Task: estimate the r2SCAN+rVV10 result for a Fe2LaSi(11-20) slab (R-3m, rhombohedral) (8.1 Å thick film).
Answer: surface energy γ 1.71 J m-2

Q: What does DFT-LDA give for an YGe2NbO6(010) slab (Amm2, orthorhombic) (12.4 Å thick film) (remark: doubtful: it includes the strain energy of another functional's geometry)?
A: The surface energy γ is 0.80 J m-2.

Q: What does GGA-PBEsol give for a GaPdEr(001) slab (Pnma, orthorhombic) (3.8 Å thick film)?
A: The surface energy γ is 1.25 J m-2.

Task: estimate the HISS result for the (001) surface of Cu2Al (I41/amd) (22.2 Å film) (remark: doubtful: it includes the strain energy of another functional's geometry).
Answer: surface energy γ 1.52 J m-2

Task: estimate the LAK result for an Al2NP(11-20) slab (R3m, rhombohedral) (8.7 Å thick film) (remark: doubtful: it includes the strain energy of another functional's geometry).
Answer: surface energy γ 0.48 J m-2

Task: estimate the PET-OMat-S (machine-learned potential) result for a Hf4ScN4(001) slab (I4/m, tetragonal) (6.7 Å thick film).
Answer: surface energy γ 1.36 J m-2

Q: What does HSE give for an IrO2(101) slab (P42/mnm, tetragonal) (12.9 Å thick film) (remark: doubtful: it includes the strain energy of another functional's geometry)?
A: The surface energy γ is 1.95 J m-2.

Task: estimate the r2SCAN+rVV10 result for a K3H2F(100) slab (Immm, orthorhombic) (5.8 Å thick film).
Answer: surface energy γ 0.44 J m-2

Task: estimate the HSE result for the (11-20) surface of HfTi2C2N (P3m1) (4.7 Å film) (remark: doubtful: it includes the strain energy of another functional's geometry).
Answer: surface energy γ 3.82 J m-2

Task: estimate the PET-OMAD-S (machine-learned potential) result for the (110) surface of IrRhZnAl (F-43m) (6.3 Å film).
Answer: surface energy γ 2.10 J m-2

Q: What does EAM (force field) give for the (100) surface of Ti2TaW2Mo4 (C2/m) (19.1 Å film)?
A: The surface energy γ is 2.20 J m-2.

Q: What does MACE-MPA-0 (machine-learned potential) give for a Mo10W(100) slab (C2/m, monoclinic) (14.3 Å thick film)?
A: The surface energy γ is 2.99 J m-2.